Relaxed structures from a DFT study of these cases:
- a 2-atom Pd cluster on Ag(111)
- a single Pd adatom on Ag(111)
- a 3-atom Pd cluster on Ag(111)
- a 4-atom Pd cluster on Ag(111)
- a 5-atom Pd cluster on Ag(111)
- a 6-atom Pd cluster on Ag(111)

They can include metastable forms and reference structures, such as a clean host or a free molecule. Learned potentials proposed many of the starting structures, and made any amorphous part.

A slab (Ag64Pd5), relaxed in PBEsol with the first 32 atoms held:
69
Lattice="11.467 0 0 5.7335 9.9307 0 0 0 25.4569" pbc="T T F"
Ag 1.433 0.827 1.989
Ag 4.3 0.827 1.989
Ag 7.167 0.827 1.989
Ag 10.034 0.827 1.989
Ag 2.867 3.31 1.989
Ag 5.734 3.31 1.989
Ag 8.601 3.31 1.989
Ag 11.467 3.31 1.989
Ag 4.3 5.793 1.989
Ag 7.167 5.793 1.989
Ag 10.034 5.793 1.989
Ag 12.901 5.793 1.989
Ag 5.734 8.275 1.989
Ag 8.601 8.275 1.989
Ag 11.467 8.275 1.989
Ag 14.333 8.275 1.989
Ag 2.867 1.655 4.33
Ag 5.734 1.655 4.33
Ag 8.601 1.655 4.33
Ag 11.467 1.655 4.33
Ag 4.3 4.138 4.33
Ag 7.167 4.138 4.33
Ag 10.034 4.138 4.33
Ag 12.901 4.138 4.33
Ag 5.734 6.621 4.33
Ag 8.601 6.621 4.33
Ag 11.467 6.621 4.33
Ag 14.333 6.621 4.33
Ag 7.167 9.103 4.33
Ag 10.034 9.103 4.33
Ag 12.9 9.103 4.33
Ag 15.767 9.103 4.33
Ag 2.864 0.006 6.649
Ag 5.729 0.019 6.634
Ag 1.437 2.477 6.649
Ag 10.026 2.483 6.645
Ag 2.881 4.952 6.634
Ag 8.588 4.958 6.629
Ag 11.48 4.957 6.606
Ag 7.163 7.441 6.645
Ag 10.033 7.463 6.606
Ag 12.908 7.452 6.619
Ag 0.003 0.001 6.669
Ag 8.596 0.001 6.655
Ag 4.29 2.476 6.667
Ag 7.167 2.486 6.654
Ag 5.736 4.964 6.654
Ag 4.299 7.443 6.655
Ag 10.046 5.799 8.817
Ag 11.451 3.244 8.932
Ag 12.972 5.832 8.897
Ag 8.535 8.293 8.932
Ag 11.537 8.318 8.897
Ag 1.44 0.831 9.009
Ag 4.299 0.834 9.029
Ag 7.16 0.84 8.991
Ag 10.02 0.822 8.989
Ag 2.873 3.305 9.029
Ag 5.718 3.301 8.977
Ag 8.563 3.294 9.009
Ag 4.307 5.78 8.991
Ag 7.134 5.769 9.008
Ag 5.721 8.267 8.989
Ag 14.358 8.29 8.986
Pd 10.066 4.276 11.04
Pd 12.729 4.264 11.029
Pd 8.736 6.577 11.04
Pd 11.447 6.608 10.997
Pd 10.057 8.89 11.03

A slab (Ag64Pd5), relaxed in RPBE with the first 32 atoms held:
69
Lattice="11.9102 0 0 5.9551 10.3145 0 0 0 26.4407" pbc="T T F"
Ag 1.488 0.859 2.066
Ag 4.466 0.859 2.066
Ag 7.444 0.859 2.066
Ag 10.421 0.859 2.066
Ag 2.978 3.438 2.066
Ag 5.955 3.438 2.066
Ag 8.933 3.438 2.066
Ag 11.911 3.438 2.066
Ag 4.466 6.017 2.066
Ag 7.444 6.017 2.066
Ag 10.421 6.017 2.066
Ag 13.399 6.017 2.066
Ag 5.955 8.595 2.066
Ag 8.933 8.595 2.066
Ag 11.911 8.595 2.066
Ag 14.887 8.595 2.066
Ag 2.978 1.719 4.497
Ag 5.955 1.719 4.497
Ag 8.933 1.719 4.497
Ag 11.911 1.719 4.497
Ag 4.466 4.298 4.497
Ag 7.444 4.298 4.497
Ag 10.421 4.298 4.497
Ag 13.399 4.298 4.497
Ag 5.955 6.877 4.497
Ag 8.933 6.877 4.497
Ag 11.911 6.877 4.497
Ag 14.887 6.877 4.497
Ag 7.444 9.455 4.497
Ag 10.421 9.455 4.497
Ag 13.399 9.455 4.497
Ag 16.377 9.455 4.497
Ag 11.894 5.166 6.832
Ag 11.912 0.012 6.918
Ag 1.512 2.572 6.869
Ag 4.474 2.574 6.896
Ag 7.446 2.581 6.902
Ag 10.399 2.568 6.868
Ag 2.995 5.141 6.869
Ag 5.955 5.163 6.902
Ag 8.933 5.155 6.909
Ag 7.441 7.738 6.902
Ag 10.424 7.737 6.909
Ag 16.367 7.728 6.917
Ag 13.397 7.76 6.868
Ag 8.928 10.311 6.902
Ag 11.909 10.312 6.902
Ag 14.905 10.304 6.925
Ag 11.911 3.417 9.121
Ag 13.417 6.026 9.12
Ag 4.478 0.849 9.314
Ag 7.452 0.855 9.308
Ag 3.032 3.407 9.336
Ag 5.971 3.433 9.314
Ag 7.435 6.017 9.315
Ag 10.376 6.043 9.326
Ag 5.949 8.599 9.31
Ag 8.928 8.603 9.316
Ag 1.507 0.849 9.383
Ag 10.432 0.875 9.385
Ag 8.918 3.435 9.373
Ag 4.485 6.006 9.382
Ag 11.905 8.61 9.372
Ag 14.879 8.578 9.386
Pd 13.181 2.827 11.44
Pd 10.738 4.233 11.419
Pd 14.564 5.222 11.439
Pd 12.125 6.636 11.419
Pd 12.639 4.737 13.246

A slab (Ag64Pd5), relaxed in PBEsol with the first 32 atoms held:
69
Lattice="11.467 0 0 5.7335 9.9307 0 0 0 25.4569" pbc="T T F"
Ag 1.433 0.827 1.989
Ag 4.3 0.827 1.989
Ag 7.167 0.827 1.989
Ag 10.034 0.827 1.989
Ag 2.867 3.31 1.989
Ag 5.734 3.31 1.989
Ag 8.601 3.31 1.989
Ag 11.467 3.31 1.989
Ag 4.3 5.793 1.989
Ag 7.167 5.793 1.989
Ag 10.034 5.793 1.989
Ag 12.901 5.793 1.989
Ag 5.734 8.275 1.989
Ag 8.601 8.275 1.989
Ag 11.467 8.275 1.989
Ag 14.333 8.275 1.989
Ag 2.867 1.655 4.33
Ag 5.734 1.655 4.33
Ag 8.601 1.655 4.33
Ag 11.467 1.655 4.33
Ag 4.3 4.138 4.33
Ag 7.167 4.138 4.33
Ag 10.034 4.138 4.33
Ag 12.901 4.138 4.33
Ag 5.734 6.621 4.33
Ag 8.601 6.621 4.33
Ag 11.467 6.621 4.33
Ag 14.333 6.621 4.33
Ag 7.167 9.103 4.33
Ag 10.034 9.103 4.33
Ag 12.9 9.103 4.33
Ag 15.767 9.103 4.33
Ag 1.459 2.47 6.613
Ag 4.314 2.475 6.641
Ag 10.006 2.468 6.616
Ag 2.89 4.949 6.613
Ag 11.447 4.976 6.575
Ag 12.899 7.479 6.617
Ag 5.733 0.001 6.651
Ag 11.467 0.01 6.668
Ag 7.166 2.482 6.651
Ag 5.736 4.97 6.653
Ag 8.595 4.961 6.655
Ag 7.163 7.45 6.657
Ag 15.758 7.443 6.668
Ag 10.034 7.454 6.655
Ag 8.597 9.926 6.653
Ag 14.351 9.92 6.678
Ag 11.472 3.293 8.771
Ag 12.916 5.796 8.77
Ag 1.451 0.805 9.029
Ag 4.31 0.819 8.979
Ag 7.177 0.822 8.972
Ag 10.046 0.846 9.045
Ag 2.925 3.277 8.972
Ag 5.746 3.305 8.979
Ag 8.578 3.3 9.016
Ag 4.328 5.788 9.028
Ag 7.162 5.792 8.983
Ag 9.987 5.82 8.963
Ag 5.726 8.279 8.974
Ag 8.598 8.28 8.983
Ag 11.464 8.3 9.016
Ag 14.323 8.254 9.046
Pd 12.696 2.701 11.017
Pd 10.316 4.068 10.996
Pd 14.043 5.035 11.016
Pd 11.669 6.413 10.996
Pd 12.168 4.562 12.756

A slab (Ag64Pd6), relaxed in r2SCAN+rVV10 with the first 32 atoms held:
70
Lattice="11.5315 0 0 5.7657 9.9866 0 0 0 25.6" pbc="T T F"
Ag 1.441 0.832 2
Ag 4.324 0.832 2
Ag 7.207 0.832 2
Ag 10.09 0.832 2
Ag 2.883 3.329 2
Ag 5.766 3.329 2
Ag 8.649 3.329 2
Ag 11.532 3.329 2
Ag 4.324 5.826 2
Ag 7.207 5.826 2
Ag 10.09 5.826 2
Ag 12.973 5.826 2
Ag 5.766 8.322 2
Ag 8.649 8.322 2
Ag 11.532 8.322 2
Ag 14.414 8.322 2
Ag 2.883 1.664 4.354
Ag 5.766 1.664 4.354
Ag 8.649 1.664 4.354
Ag 11.532 1.664 4.354
Ag 4.324 4.161 4.354
Ag 7.207 4.161 4.354
Ag 10.09 4.161 4.354
Ag 12.973 4.161 4.354
Ag 5.766 6.658 4.354
Ag 8.649 6.658 4.354
Ag 11.532 6.658 4.354
Ag 14.414 6.658 4.354
Ag 7.207 9.154 4.354
Ag 10.09 9.154 4.354
Ag 12.973 9.154 4.354
Ag 15.856 9.154 4.354
Ag 8.636 4.986 6.647
Ag 11.544 4.985 6.647
Ag 10.089 7.504 6.647
Ag 0.006 0.003 6.702
Ag 2.886 0.014 6.683
Ag 5.761 0.015 6.682
Ag 8.64 0.004 6.703
Ag 1.456 2.492 6.682
Ag 4.324 2.496 6.736
Ag 7.192 2.492 6.683
Ag 10.089 2.49 6.667
Ag 2.893 4.981 6.682
Ag 5.755 4.982 6.683
Ag 4.323 7.48 6.703
Ag 7.201 7.492 6.667
Ag 12.977 7.492 6.666
Ag 10.09 5.825 8.867
Ag 10.09 0.812 9.049
Ag 8.648 3.257 8.973
Ag 11.531 3.257 8.973
Ag 7.145 5.86 8.973
Ag 13.036 5.86 8.972
Ag 5.748 8.331 9.048
Ag 8.586 8.357 8.973
Ag 11.593 8.358 8.972
Ag 1.454 0.839 9.069
Ag 4.324 0.839 9.107
Ag 7.194 0.84 9.071
Ag 2.889 3.324 9.107
Ag 5.758 3.324 9.107
Ag 4.324 5.809 9.071
Ag 14.431 8.331 9.05
Pd 10.09 4.236 11.076
Pd 7.407 4.276 11.116
Pd 12.772 4.276 11.116
Pd 8.714 6.619 11.076
Pd 11.465 6.619 11.075
Pd 10.09 8.921 11.116

A slab (Ag64Pd6), relaxed in r2SCAN+rVV10 with the first 32 atoms held:
70
Lattice="11.5315 0 0 5.7657 9.9866 0 0 0 25.6" pbc="T T F"
Ag 1.441 0.832 2
Ag 4.324 0.832 2
Ag 7.207 0.832 2
Ag 10.09 0.832 2
Ag 2.883 3.329 2
Ag 5.766 3.329 2
Ag 8.649 3.329 2
Ag 11.532 3.329 2
Ag 4.324 5.826 2
Ag 7.207 5.826 2
Ag 10.09 5.826 2
Ag 12.973 5.826 2
Ag 5.766 8.322 2
Ag 8.649 8.322 2
Ag 11.532 8.322 2
Ag 14.414 8.322 2
Ag 2.883 1.664 4.354
Ag 5.766 1.664 4.354
Ag 8.649 1.664 4.354
Ag 11.532 1.664 4.354
Ag 4.324 4.161 4.354
Ag 7.207 4.161 4.354
Ag 10.09 4.161 4.354
Ag 12.973 4.161 4.354
Ag 5.766 6.658 4.354
Ag 8.649 6.658 4.354
Ag 11.532 6.658 4.354
Ag 14.414 6.658 4.354
Ag 7.207 9.154 4.354
Ag 10.09 9.154 4.354
Ag 12.973 9.154 4.354
Ag 15.856 9.154 4.354
Ag 7.207 2.496 6.603
Ag 2.881 -0.001 6.686
Ag 4.301 2.486 6.657
Ag 10.112 2.485 6.658
Ag 12.971 2.509 6.713
Ag 5.763 5.018 6.658
Ag 8.651 5.019 6.657
Ag 11.533 4.993 6.72
Ag 14.412 4.994 6.72
Ag 7.207 7.491 6.686
Ag 10.101 7.484 6.713
Ag 12.971 7.487 6.721
Ag 15.844 7.481 6.713
Ag 5.766 9.984 6.686
Ag 11.51 9.972 6.658
Ag 14.435 9.971 6.657
Ag 7.21 0.822 8.855
Ag 5.757 3.332 8.855
Ag 8.657 3.335 8.855
Ag 1.44 0.823 9.032
Ag 4.279 0.808 9.049
Ag 10.132 0.805 9.05
Ag 7.21 5.875 9.05
Ag 5.774 8.324 9.032
Ag 8.641 8.327 9.032
Ag 2.862 3.314 9.087
Ag 11.546 3.314 9.092
Ag 4.33 5.844 9.092
Ag 12.973 5.825 9.11
Ag 10.088 5.85 9.087
Ag 11.512 8.317 9.092
Ag 14.437 8.311 9.087
Pd 5.843 1.702 11.052
Pd 8.577 1.711 11.053
Pd 4.509 4.041 11.131
Pd 7.201 4.074 11.053
Pd 9.894 4.061 11.131
Pd 12.984 9.374 11.131

A slab (Ag64Pd6), relaxed in r2SCAN+rVV10 with the first 32 atoms held:
70
Lattice="11.5315 0 0 5.7657 9.9866 0 0 0 25.6" pbc="T T F"
Ag 1.441 0.832 2
Ag 4.324 0.832 2
Ag 7.207 0.832 2
Ag 10.09 0.832 2
Ag 2.883 3.329 2
Ag 5.766 3.329 2
Ag 8.649 3.329 2
Ag 11.532 3.329 2
Ag 4.324 5.826 2
Ag 7.207 5.826 2
Ag 10.09 5.826 2
Ag 12.973 5.826 2
Ag 5.766 8.322 2
Ag 8.649 8.322 2
Ag 11.532 8.322 2
Ag 14.414 8.322 2
Ag 2.883 1.664 4.354
Ag 5.766 1.664 4.354
Ag 8.649 1.664 4.354
Ag 11.532 1.664 4.354
Ag 4.324 4.161 4.354
Ag 7.207 4.161 4.354
Ag 10.09 4.161 4.354
Ag 12.973 4.161 4.354
Ag 5.766 6.658 4.354
Ag 8.649 6.658 4.354
Ag 11.532 6.658 4.354
Ag 14.414 6.658 4.354
Ag 7.207 9.154 4.354
Ag 10.09 9.154 4.354
Ag 12.973 9.154 4.354
Ag 15.856 9.154 4.354
Ag 5.782 0.058 6.641
Ag 8.606 4.949 6.641
Ag 10.057 7.509 6.586
Ag 2.891 0.009 6.707
Ag 1.453 2.491 6.678
Ag 4.336 2.506 6.684
Ag 7.244 2.475 6.737
Ag 10.098 2.496 6.705
Ag 5.764 4.979 6.683
Ag 11.547 4.994 6.669
Ag 14.385 5.011 6.713
Ag 4.335 7.483 6.678
Ag 7.204 7.478 6.707
Ag 12.98 7.477 6.67
Ag 5.774 9.982 6.716
Ag 14.419 9.979 6.706
Ag 9.975 5.881 8.79
Ag 11.426 8.393 8.791
Ag 2.968 3.304 8.995
Ag 5.83 3.292 9.043
Ag 11.58 3.281 9.007
Ag 4.389 5.765 8.995
Ag 14.481 8.303 9.009
Ag 4.339 0.838 9.09
Ag 10.091 0.832 9.064
Ag 1.45 0.855 9.072
Ag 7.21 5.81 9.091
Ag 5.751 8.305 9.071
Ag 8.562 8.372 9.072
Ag 7.23 0.783 9.164
Ag 8.701 3.333 9.164
Ag 12.783 5.934 9.16
Pd 10.484 4.648 11.039
Pd 10.251 7.395 10.975
Pd 12.748 8.565 11.04
Pd 13.149 4.101 11.121
Pd 14.553 6.529 11.121
Pd 12.206 6.265 12.285

A slab (Ag64Pd6), relaxed in r2SCAN+rVV10 with the first 32 atoms held:
70
Lattice="11.5315 0 0 5.7657 9.9866 0 0 0 25.6" pbc="T T F"
Ag 1.441 0.832 2
Ag 4.324 0.832 2
Ag 7.207 0.832 2
Ag 10.09 0.832 2
Ag 2.883 3.329 2
Ag 5.766 3.329 2
Ag 8.649 3.329 2
Ag 11.532 3.329 2
Ag 4.324 5.826 2
Ag 7.207 5.826 2
Ag 10.09 5.826 2
Ag 12.973 5.826 2
Ag 5.766 8.322 2
Ag 8.649 8.322 2
Ag 11.532 8.322 2
Ag 14.414 8.322 2
Ag 2.883 1.664 4.354
Ag 5.766 1.664 4.354
Ag 8.649 1.664 4.354
Ag 11.532 1.664 4.354
Ag 4.324 4.161 4.354
Ag 7.207 4.161 4.354
Ag 10.09 4.161 4.354
Ag 12.973 4.161 4.354
Ag 5.766 6.658 4.354
Ag 8.649 6.658 4.354
Ag 11.532 6.658 4.354
Ag 14.414 6.658 4.354
Ag 7.207 9.154 4.354
Ag 10.09 9.154 4.354
Ag 12.973 9.154 4.354
Ag 15.856 9.154 4.354
Ag 5.77 0.057 6.627
Ag 8.645 0.057 6.627
Ag 12.973 7.471 6.623
Ag 1.442 2.456 6.664
Ag 4.314 2.498 6.689
Ag 7.207 2.528 6.699
Ag 10.101 2.498 6.689
Ag 5.766 4.987 6.686
Ag 8.65 4.987 6.687
Ag 11.561 4.996 6.716
Ag 14.386 4.996 6.715
Ag 4.355 7.462 6.653
Ag 7.208 7.498 6.743
Ag 10.06 7.462 6.654
Ag 5.75 9.956 6.726
Ag 8.665 9.956 6.727
Ag 11.489 8.415 8.788
Ag 14.457 8.416 8.787
Ag 1.442 0.749 9.044
Ag 7.207 0.905 9.048
Ag 2.857 3.237 8.992
Ag 11.556 3.236 8.992
Ag 4.351 5.753 9.015
Ag 10.066 5.753 9.018
Ag 4.325 0.819 9.096
Ag 10.09 0.818 9.093
Ag 5.745 3.319 9.068
Ag 8.669 3.319 9.067
Ag 7.208 5.798 9.062
Ag 12.975 6.053 9.192
Ag 5.746 8.263 9.175
Ag 8.67 8.263 9.176
Pd 12.974 8.934 10.94
Pd 2.849 4.785 11.134
Pd 11.575 4.784 11.134
Pd 10.713 7.366 11.06
Pd 15.237 7.366 11.058
Pd 12.976 6.69 12.293

A slab (Ag64Pd6), relaxed in r2SCAN+rVV10 with the first 32 atoms held:
70
Lattice="11.5315 0 0 5.7657 9.9866 0 0 0 25.6" pbc="T T F"
Ag 1.441 0.832 2
Ag 4.324 0.832 2
Ag 7.207 0.832 2
Ag 10.09 0.832 2
Ag 2.883 3.329 2
Ag 5.766 3.329 2
Ag 8.649 3.329 2
Ag 11.532 3.329 2
Ag 4.324 5.826 2
Ag 7.207 5.826 2
Ag 10.09 5.826 2
Ag 12.973 5.826 2
Ag 5.766 8.322 2
Ag 8.649 8.322 2
Ag 11.532 8.322 2
Ag 14.414 8.322 2
Ag 2.883 1.664 4.354
Ag 5.766 1.664 4.354
Ag 8.649 1.664 4.354
Ag 11.532 1.664 4.354
Ag 4.324 4.161 4.354
Ag 7.207 4.161 4.354
Ag 10.09 4.161 4.354
Ag 12.973 4.161 4.354
Ag 5.766 6.658 4.354
Ag 8.649 6.658 4.354
Ag 11.532 6.658 4.354
Ag 14.414 6.658 4.354
Ag 7.207 9.154 4.354
Ag 10.09 9.154 4.354
Ag 12.973 9.154 4.354
Ag 15.856 9.154 4.354
Ag 14.409 4.989 6.614
Ag 8.647 -0.001 6.693
Ag 4.336 2.486 6.669
Ag 7.207 2.496 6.69
Ag 10.094 2.494 6.691
Ag 12.96 2.485 6.667
Ag 5.788 4.984 6.656
Ag 8.649 5 6.705
Ag 11.513 4.983 6.664
Ag 7.207 7.493 6.719
Ag 10.087 7.49 6.714
Ag 12.97 7.508 6.667
Ag 15.854 7.511 6.665
Ag 5.772 9.977 6.711
Ag 8.649 9.982 6.712
Ag 11.522 9.985 6.706
Pd 2.878 3.317 8.837
Ag 4.315 5.807 8.856
Ag 12.969 5.82 8.884
Ag 7.211 0.839 9.038
Ag 10.085 0.835 9.038
Ag 5.79 3.305 9.041
Ag 8.655 3.318 9.034
Ag 1.425 0.832 9.057
Ag 4.334 0.846 9.07
Ag 11.519 3.3 9.051
Ag 7.231 5.806 9.067
Ag 10.077 5.813 9.069
Ag 5.758 8.338 9.09
Ag 8.645 8.328 9.111
Ag 11.524 8.353 9.065
Ag 14.409 8.365 9.063
Pd 4.233 4.178 11.05
Pd 2.861 1.886 11.095
Pd 13.06 4.206 11.076
Pd 5.597 6.507 11.11
Pd 14.432 6.572 11.087
Ag 11.697 6.585 11.219

A slab (Ag64Pd6), relaxed in RPBE with the first 32 atoms held:
70
Lattice="11.9102 0 0 5.9551 10.3145 0 0 0 26.4407" pbc="T T F"
Ag 1.488 0.859 2.066
Ag 4.466 0.859 2.066
Ag 7.444 0.859 2.066
Ag 10.421 0.859 2.066
Ag 2.978 3.438 2.066
Ag 5.955 3.438 2.066
Ag 8.933 3.438 2.066
Ag 11.911 3.438 2.066
Ag 4.466 6.017 2.066
Ag 7.444 6.017 2.066
Ag 10.421 6.017 2.066
Ag 13.399 6.017 2.066
Ag 5.955 8.595 2.066
Ag 8.933 8.595 2.066
Ag 11.911 8.595 2.066
Ag 14.887 8.595 2.066
Ag 2.978 1.719 4.497
Ag 5.955 1.719 4.497
Ag 8.933 1.719 4.497
Ag 11.911 1.719 4.497
Ag 4.466 4.298 4.497
Ag 7.444 4.298 4.497
Ag 10.421 4.298 4.497
Ag 13.399 4.298 4.497
Ag 5.955 6.877 4.497
Ag 8.933 6.877 4.497
Ag 11.911 6.877 4.497
Ag 14.887 6.877 4.497
Ag 7.444 9.455 4.497
Ag 10.421 9.455 4.497
Ag 13.399 9.455 4.497
Ag 16.377 9.455 4.497
Ag 0.009 0.005 6.903
Ag 2.984 0.009 6.898
Ag 5.949 0.009 6.898
Ag 8.924 0.005 6.904
Ag 1.5 2.579 6.898
Ag 7.433 2.579 6.897
Ag 10.422 2.58 6.888
Ag 2.983 5.147 6.898
Ag 5.95 5.147 6.898
Ag 8.923 5.152 6.864
Ag 11.92 5.152 6.864
Ag 4.466 7.725 6.903
Ag 7.445 7.735 6.888
Ag 10.422 7.747 6.864
Ag 13.398 7.735 6.888
Ag 4.466 2.578 6.966
Ag 10.421 6.016 9.16
Ag 10.422 0.835 9.315
Ag 1.501 0.866 9.335
Ag 7.432 0.866 9.335
Ag 8.935 3.367 9.281
Ag 11.908 3.368 9.281
Ag 4.466 6.002 9.335
Ag 7.384 6.053 9.282
Ag 13.459 6.053 9.282
Ag 5.934 8.607 9.314
Ag 8.871 8.628 9.282
Ag 11.972 8.628 9.282
Ag 14.909 8.607 9.315
Ag 4.466 0.852 9.412
Ag 2.971 3.442 9.412
Ag 5.961 3.442 9.411
Pd 10.421 4.399 11.429
Pd 9.022 6.824 11.429
Pd 11.821 6.824 11.429
Pd 7.688 4.438 11.49
Pd 13.154 4.438 11.49
Pd 10.421 9.173 11.49

A slab (Ag64Pd6), relaxed in PBEsol with the first 32 atoms held:
70
Lattice="11.467 0 0 5.7335 9.9307 0 0 0 25.4569" pbc="T T F"
Ag 1.433 0.827 1.989
Ag 4.3 0.827 1.989
Ag 7.167 0.827 1.989
Ag 10.034 0.827 1.989
Ag 2.867 3.31 1.989
Ag 5.734 3.31 1.989
Ag 8.601 3.31 1.989
Ag 11.467 3.31 1.989
Ag 4.3 5.793 1.989
Ag 7.167 5.793 1.989
Ag 10.034 5.793 1.989
Ag 12.901 5.793 1.989
Ag 5.734 8.275 1.989
Ag 8.601 8.275 1.989
Ag 11.467 8.275 1.989
Ag 14.333 8.275 1.989
Ag 2.867 1.655 4.33
Ag 5.734 1.655 4.33
Ag 8.601 1.655 4.33
Ag 11.467 1.655 4.33
Ag 4.3 4.138 4.33
Ag 7.167 4.138 4.33
Ag 10.034 4.138 4.33
Ag 12.901 4.138 4.33
Ag 5.734 6.621 4.33
Ag 8.601 6.621 4.33
Ag 11.467 6.621 4.33
Ag 14.333 6.621 4.33
Ag 7.167 9.103 4.33
Ag 10.034 9.103 4.33
Ag 12.9 9.103 4.33
Ag 15.767 9.103 4.33
Ag 2.871 0.014 6.646
Ag 5.729 0.014 6.646
Ag 1.448 2.479 6.646
Ag 7.152 2.479 6.646
Ag 10.034 2.477 6.63
Ag 2.877 4.954 6.646
Ag 5.723 4.954 6.646
Ag 8.588 4.958 6.612
Ag 11.48 4.958 6.612
Ag 7.162 7.45 6.63
Ag 10.034 7.463 6.612
Ag 12.905 7.45 6.63
Ag 0.007 0.004 6.661
Ag 8.593 0.004 6.661
Ag 4.3 2.482 6.701
Ag 4.3 7.439 6.661
Ag 10.034 5.793 8.819
Ag 8.601 3.239 8.924
Ag 11.466 3.239 8.924
Ag 7.106 5.829 8.924
Ag 12.961 5.829 8.924
Ag 8.538 8.31 8.924
Ag 11.529 8.31 8.924
Ag 1.446 0.834 9.006
Ag 7.154 0.835 9.006
Ag 10.034 0.806 8.985
Ag 4.3 5.778 9.006
Ag 5.715 8.286 8.985
Ag 14.352 8.286 8.985
Ag 4.3 0.83 9.056
Ag 2.869 3.308 9.056
Ag 5.731 3.308 9.056
Pd 10.034 4.219 11.023
Pd 8.671 6.579 11.023
Pd 11.396 6.579 11.022
Pd 7.381 4.261 11.062
Pd 12.686 4.261 11.062
Pd 10.034 8.855 11.062

A slab (Ag64Pd6), relaxed in RPBE with the first 32 atoms held:
70
Lattice="11.9102 0 0 5.9551 10.3145 0 0 0 26.4407" pbc="T T F"
Ag 1.488 0.859 2.066
Ag 4.466 0.859 2.066
Ag 7.444 0.859 2.066
Ag 10.421 0.859 2.066
Ag 2.978 3.438 2.066
Ag 5.955 3.438 2.066
Ag 8.933 3.438 2.066
Ag 11.911 3.438 2.066
Ag 4.466 6.017 2.066
Ag 7.444 6.017 2.066
Ag 10.421 6.017 2.066
Ag 13.399 6.017 2.066
Ag 5.955 8.595 2.066
Ag 8.933 8.595 2.066
Ag 11.911 8.595 2.066
Ag 14.887 8.595 2.066
Ag 2.978 1.719 4.497
Ag 5.955 1.719 4.497
Ag 8.933 1.719 4.497
Ag 11.911 1.719 4.497
Ag 4.466 4.298 4.497
Ag 7.444 4.298 4.497
Ag 10.421 4.298 4.497
Ag 13.399 4.298 4.497
Ag 5.955 6.877 4.497
Ag 8.933 6.877 4.497
Ag 11.911 6.877 4.497
Ag 14.887 6.877 4.497
Ag 7.444 9.455 4.497
Ag 10.421 9.455 4.497
Ag 13.399 9.455 4.497
Ag 16.377 9.455 4.497
Ag 5.974 0.057 6.846
Ag 8.892 5.112 6.846
Ag 10.395 7.751 6.801
Ag 2.989 0.003 6.913
Ag 1.5 2.577 6.888
Ag 4.474 2.591 6.892
Ag 7.488 2.553 6.947
Ag 10.437 2.582 6.919
Ag 5.948 5.144 6.892
Ag 11.929 5.163 6.894
Ag 14.853 5.177 6.925
Ag 4.473 7.727 6.888
Ag 7.447 7.725 6.914
Ag 13.403 7.716 6.894
Ag 5.965 10.309 6.916
Ag 14.893 10.299 6.919
Ag 10.284 6.069 9.079
Ag 11.796 8.689 9.079
Ag 1.502 0.872 9.337
Ag 10.429 0.855 9.329
Ag 3.057 3.417 9.286
Ag 6.024 3.398 9.312
Ag 11.98 3.388 9.311
Ag 4.524 5.959 9.286
Ag 5.95 8.577 9.337
Ag 14.966 8.56 9.311
Ag 4.479 0.878 9.351
Ag 7.434 5.996 9.352
Ag 8.861 8.636 9.376
Ag 7.475 0.794 9.457
Ag 9.005 3.444 9.457
Ag 13.147 6.162 9.542
Pd 10.644 7.608 11.322
Pd 10.898 4.82 11.39
Pd 13.185 8.782 11.39
Pd 13.608 4.245 11.495
Pd 15.038 6.723 11.495
Pd 12.637 6.457 12.706

A slab (Ag64Pd6), relaxed in PBEsol with the first 32 atoms held:
70
Lattice="11.467 0 0 5.7335 9.9307 0 0 0 25.4569" pbc="T T F"
Ag 1.433 0.827 1.989
Ag 4.3 0.827 1.989
Ag 7.167 0.827 1.989
Ag 10.034 0.827 1.989
Ag 2.867 3.31 1.989
Ag 5.734 3.31 1.989
Ag 8.601 3.31 1.989
Ag 11.467 3.31 1.989
Ag 4.3 5.793 1.989
Ag 7.167 5.793 1.989
Ag 10.034 5.793 1.989
Ag 12.901 5.793 1.989
Ag 5.734 8.275 1.989
Ag 8.601 8.275 1.989
Ag 11.467 8.275 1.989
Ag 14.333 8.275 1.989
Ag 2.867 1.655 4.33
Ag 5.734 1.655 4.33
Ag 8.601 1.655 4.33
Ag 11.467 1.655 4.33
Ag 4.3 4.138 4.33
Ag 7.167 4.138 4.33
Ag 10.034 4.138 4.33
Ag 12.901 4.138 4.33
Ag 5.734 6.621 4.33
Ag 8.601 6.621 4.33
Ag 11.467 6.621 4.33
Ag 14.333 6.621 4.33
Ag 7.167 9.103 4.33
Ag 10.034 9.103 4.33
Ag 12.9 9.103 4.33
Ag 15.767 9.103 4.33
Ag 10 7.467 6.548
Ag 5.75 0.058 6.602
Ag 1.444 2.478 6.64
Ag 4.31 2.493 6.644
Ag 8.557 4.922 6.601
Ag 5.73 4.952 6.644
Ag 11.481 4.966 6.632
Ag 4.309 7.441 6.64
Ag 12.907 7.435 6.633
Ag 2.874 0.008 6.666
Ag 7.203 2.461 6.696
Ag 10.042 2.483 6.666
Ag 14.304 4.983 6.676
Ag 7.164 7.438 6.666
Ag 5.741 9.927 6.673
Ag 14.337 9.923 6.667
Ag 9.918 5.848 8.74
Ag 11.361 8.348 8.741
Ag 2.947 3.288 8.947
Ag 4.361 5.735 8.947
Ag 1.441 0.849 9.006
Ag 4.313 0.836 9.021
Ag 10.035 0.827 8.999
Ag 5.796 3.274 8.979
Ag 11.516 3.264 8.959
Ag 7.167 5.777 9.022
Ag 5.72 8.259 9.006
Ag 8.519 8.323 9.018
Ag 14.399 8.255 8.96
Ag 7.189 0.775 9.104
Ag 8.655 3.316 9.104
Ag 12.709 5.902 9.111
Pd 10.206 7.348 10.919
Pd 10.438 4.632 10.984
Pd 12.675 8.502 10.984
Pd 13.072 4.088 11.067
Pd 14.461 6.492 11.067
Pd 12.14 6.23 12.238
